Simulation summary

formula & case & theory & remark & initial-state Zn 1s binding-energy shift (relative to its element's mean in the defect-free film) [eV] & initial-state Zn 1s binding-energy shift (relative to the same atom without the defect) [eV] \\
\hline
amorphous InZnO_x (In/Zn = 1/1) & Zn atom (bonded to 3 O and 1 H; to 4 O without the defect; 1.71 Å from the defect) at interstitial H (charge -1; as H on metal; nearest metals Zn at 1.7 Å, Zn at 1.7 Å, Zn at 2.1 Å, In at 3.4 Å and Zn at 3.5 Å) & DFT (r2SCAN) & not checked against measurements; a learned potential made the glass; usually not the lowest form at this charge; includes a lasting rearrangement of the glass; without the cell's charged background, about 0.2 eV higher per unit of positive charge; with the core hole its sign may differ & 0.88 & 0.48 \\
amorphous InZnO_x (In/Zn = 1/5) & Zn atom (bonded to 4 O; 3.36 Å from the defect) at an O vacancy holding one H (charge -1; as H on metal; the missing O was bonded to 4 Zn; nearest metals Zn at 1.7 Å, Zn at 1.8 Å, Zn at 1.9 Å, Zn at 2.1 Å and Zn at 3.2 Å) & DFT (r2SCAN) & not checked against measurements; a learned potential made the glass; it may ionize in a larger cell; metals trap two of the electrons, and in HSE06 such forms are almost never as stable as charge +1; without the cell's charged background, about 0.2 eV higher per unit of positive charge; with the core hole its sign may differ & -0.17 & -0.05 \\
amorphous GaZnO_x (Ga/Zn = 1/5) & Zn atom (bonded to 3 O; to 4 O without the defect; 1.63 Å from the defect) at an O vacancy (charge 0; the missing O was bonded to 1 Ga and 3 Zn; nearest metals Zn at 1.5 Å, Zn at 1.6 Å, Zn at 1.6 Å, Ga at 2.6 Å and Zn at 3.2 Å) & DFT (r2SCAN) & not checked against measurements; a learned potential made the glass; with the core hole its sign may differ & 0.49 & 0.50 \\
amorphous InZnO_x (In/Zn = 2/1) & Zn atom (bonded to 4 O; 3.74 Å from the defect) at interstitial H (charge -1; as a hydroxyl; nearest metals Zn at 2.5 Å, In at 2.5 Å, Zn at 2.5 Å, In at 2.9 Å and Zn at 3.1 Å) & DFT (r2SCAN) & not checked against measurements; a learned potential made the glass; it may ionize in a larger cell; metals trap two of the electrons, and in HSE06 such forms are almost never as stable as charge +1; without the cell's charged background, about 0.2 eV higher per unit of positive charge; with the core hole its sign may differ & 0.06 & 0.10 \\
amorphous oxide with a metal composition of In:Ga:Zn = 1:3:6 & Zn atom (bonded to 4 O; 3.77 Å from the defect) at an O vacancy holding one H (charge +1; as H on metal; the missing O was bonded to 1 Ga and 3 Zn; nearest metals Zn at 1.7 Å, Zn at 2.1 Å, Ga at 2.7 Å, Zn at 2.7 Å and Ga at 3.5 Å) & DFT (r2SCAN) & not checked against measurements; a learned potential made the glass; without the cell's charged background, about 0.2 eV higher per unit of positive charge; with the core hole its sign may differ & 0.13 & 0.20 \\
amorphous oxide with a metal composition of In:Ga:Zn = 2:1:2 & Zn atom (bonded to 5 O; to 4 O without the defect; 3.27 Å from the defect) at an O vacancy with one H 3.2 Å away (charge -1; as H on metal; the missing O was bonded to 1 In, 1 Ga and 2 Zn; the metals nearest to the vacant site are Ga at 1.5 Å, In at 1.9 Å, Zn at 2.2 Å, In at 3.0 Å and In at 3.6 Å) & DFT (r2SCAN) & not checked against measurements; a learned potential made the glass; metals trap two of the electrons, and in HSE06 such forms are almost never as stable as charge +1; without the cell's charged background, about 0.2 eV higher per unit of positive charge; with the core hole its sign may differ & 0.08 & -0.21 \\
amorphous InZnO_x (In/Zn = 1/3) & Zn atom (bonded to 4 O; 3.38 Å from the defect) (the higher in shift of 2 such) at interstitial H (charge -1; as H on metal; nearest metals Zn at 1.7 Å, Zn at 1.8 Å, Zn at 2.4 Å, Zn at 3.0 Å and Zn at 3.3 Å) & DFT (r2SCAN) & not checked against measurements; a learned potential made the glass; it may ionize in a larger cell; usually not the lowest form at this charge; without the cell's charged background, about 0.2 eV higher per unit of positive charge; with the core hole its sign may differ & 0.31 & 0.03 \\
amorphous In-Zn oxide (In:Zn = 1:2) & Zn atom (bonded to 5 O; 3.65 Å from the defect) at interstitial H (charge -1; as H on metal; nearest metals Zn at 1.8 Å, In at 1.9 Å, In at 2.3 Å, Zn at 2.8 Å and Zn at 3.2 Å) & DFT (r2SCAN) & not checked against measurements; a learned potential made the glass; usually not the lowest form at this charge; includes a lasting rearrangement of the glass; without the cell's charged background, about 0.2 eV higher per unit of positive charge; with the core hole its sign may differ & -0.20 & 0.12 \\
amorphous InGaZnO4 (cooled at 3 K/ps) & Zn atom (bonded to 5 O; to 4 O without the defect; 3.72 Å from the defect) at an O vacancy (charge +2; the missing O was bonded to 2 In and 1 Ga; nearest metals In at 2.0 Å, Ga at 2.1 Å, Ga at 2.5 Å, In at 2.7 Å and Ga at 3.3 Å) & DFT (r2SCAN) & not checked against measurements; a learned potential made the glass; without the cell's charged background, about 0.2 eV higher per unit of positive charge; with the core hole its sign may differ & 0.20 & 0.25 \\
amorphous GaZnO_x (Ga/Zn = 1/2) & Zn atom (bonded to 3 O and 1 H; to 4 O without the defect; 1.73 Å from the defect) at an O vacancy with one H 2.1 Å away (charge +1; as H on metal; the missing O was bonded to 3 Ga; the metals nearest to the vacant site are Ga at 1.9 Å, Ga at 2.2 Å, Ga at 2.4 Å, Zn at 2.6 Å and Zn at 2.7 Å) & DFT (r2SCAN) & not checked against measurements; a learned potential made the glass; without the cell's charged background, about 0.2 eV higher per unit of positive charge; with the core hole its sign may differ & 0.39 & 0.57 \\
amorphous InZnO_x (In/Zn = 5/1) & Zn atom (bonded to 4 O; 2.46 Å from the defect) at interstitial H (charge -1; as H on metal; nearest metals Zn at 1.7 Å, In at 2.0 Å, Zn at 2.5 Å, Zn at 3.2 Å and In at 3.3 Å) & DFT (r2SCAN) & not checked against measurements; a learned potential made the glass; usually not the lowest form at this charge; without the cell's charged background, about 0.2 eV higher per unit of positive charge; with the core hole its sign may differ & -0.17 & -0.04 \\
amorphous In-Ga-Zn oxide (In:Ga:Zn = 4:2:3) & Zn atom (bonded to 5 O; 3.94 Å from the defect) at an O vacancy with one H 3.7 Å away (charge -1; as H on metal; the missing O was bonded to 1 In, 1 Ga and 2 Zn; the metals nearest to the vacant site are Zn at 1.6 Å, In at 2.0 Å, In at 2.2 Å, Zn at 2.3 Å and Ga at 3.0 Å) & DFT (r2SCAN) & not checked against measurements; a learned potential made the glass; it may ionize in a larger cell; metals trap two of the electrons, and in HSE06 such forms are almost never as stable as charge +1; without the cell's charged background, about 0.2 eV higher per unit of positive charge; with the core hole its sign may differ & 0.02 & 0.00 \\
amorphous oxide with a metal composition of In:Ga:Zn = 5:1:3 & Zn atom (bonded to 5 O; 2.69 Å from the defect) at interstitial H (charge -1; as H on metal; nearest metals In at 1.8 Å, In at 2.0 Å, Zn at 2.5 Å, Zn at 2.7 Å and In at 2.9 Å) & DFT (r2SCAN) & not checked against measurements; a learned potential made the glass; usually not the lowest form at this charge; without the cell's charged background, about 0.2 eV higher per unit of positive charge; with the core hole its sign may differ & -0.20 & 0.07 \\
amorphous oxide with a metal composition of In:Ga:Zn = 3:2:1 & Zn atom (bonded to 4 O; to 5 O without the defect; 2.50 Å from the defect) at an O vacancy with one H 2.3 Å away (charge -1; as H on metal; the missing O was bonded to 2 In and 2 Ga; the metals nearest to the vacant site are In at 1.8 Å, Ga at 2.2 Å, In at 2.4 Å, Ga at 2.4 Å and In at 2.8 Å) & DFT (r2SCAN) & not checked against measurements; a learned potential made the glass; metals trap two of the electrons, and in HSE06 such forms are almost never as stable as charge +1; without the cell's charged background, about 0.2 eV higher per unit of positive charge; with the core hole its sign may differ & 0.50 & 0.45 \\
amorphous In-Ga-Zn oxide (In:Ga:Zn = 1:1:4) & Zn atom (neighbours O at 1.94, 2.03 and 2.04 Å; H at 1.69 Å; nearest metal Zn at 2.67 Å; 1.69 Å from the defect) at an O vacancy holding one H (charge +1; as H on metal; the missing O was bonded to 1 In and 3 Zn; nearest metals Zn at 1.8 Å, Zn at 1.8 Å, Zn at 2.0 Å, In at 2.4 Å and Ga at 3.6 Å) & DFT (r2SCAN) & not checked against measurements; a learned potential made the glass; without the cell's charged background, about 0.2 eV higher per unit of positive charge; with the core hole its sign may differ & 1.27 & 0.72 \\
amorphous oxide with a metal composition of In:Ga:Zn = 1:3:2 & Zn atom (bonded to 5 O; 3.82 Å from the defect) at an O vacancy holding one H (charge -1; as H on metal; the missing O was bonded to 2 Ga and 1 Zn; nearest metals Ga at 1.5 Å, Ga at 1.6 Å, Zn at 2.0 Å, Ga at 3.5 Å and Zn at 3.5 Å) & DFT (r2SCAN) & not checked against measurements; a learned potential made the glass; metals trap two of the electrons, and in HSE06 such forms are almost never as stable as charge +1; without the cell's charged background, about 0.2 eV higher per unit of positive charge; with the core hole its sign may differ & -0.35 & -0.04 \\
amorphous In-Ga-Zn oxide (In:Ga:Zn = 1:1:2) & Zn atom (bonded to 5 O; 2.77 Å from the defect) at interstitial H (charge -1; as a hydroxyl; nearest metals Zn at 2.5 Å, Ga at 2.5 Å, Zn at 2.6 Å, Ga at 2.7 Å and Zn at 2.8 Å) & DFT (r2SCAN) & not checked against measurements; a learned potential made the glass; metals trap two of the electrons, and in HSE06 such forms are almost never as stable as charge +1; includes a lasting rearrangement of the glass; without the cell's charged background, about 0.2 eV higher per unit of positive charge; with the core hole its sign may differ & -0.48 & -0.23 \\
amorphous oxide with a metal composition of In:Ga:Zn = 2:1:3 & Zn atom (bonded to 4 O; 3.23 Å from the defect) at an O vacancy (charge +2; the missing O was bonded to 2 Ga and 2 Zn; nearest metals Ga at 2.1 Å, Zn at 2.2 Å, Zn at 2.4 Å, Ga at 2.4 Å and Zn at 3.2 Å) & DFT (r2SCAN) & not checked against measurements; a learned potential made the glass; without the cell's charged background, about 0.2 eV higher per unit of positive charge; with the core hole its sign may differ & 0.40 & 0.31 \\
amorphous oxide with a metal composition of In:Ga:Zn = 1:2:1 & Zn atom (bonded to 4 O; 3.91 Å from the defect) at an O vacancy holding one H (charge +1; as H on metal; the missing O was bonded to 2 In and 1 Ga; nearest metals Ga at 1.9 Å, In at 2.3 Å, In at 2.3 Å, Zn at 3.0 Å and In at 3.7 Å) & DFT (r2SCAN) & not checked against measurements; a learned potential made the glass; without the cell's charged background, about 0.2 eV higher per unit of positive charge; with the core hole its sign may differ & -0.17 & -0.04 \\
amorphous GaZnO_x (Ga/Zn = 1/1) & Zn atom (bonded to 4 O; 3.55 Å from the defect) at an O vacancy (charge +2; the missing O was bonded to 4 Zn; nearest metals Zn at 1.8 Å, Zn at 2.1 Å, Zn at 2.4 Å, Zn at 2.5 Å and Ga at 3.0 Å) & DFT (r2SCAN) & not checked against measurements; a learned potential made the glass; without the cell's charged background, about 0.2 eV higher per unit of positive charge; with the core hole its sign may differ & -0.06 & -0.05 \\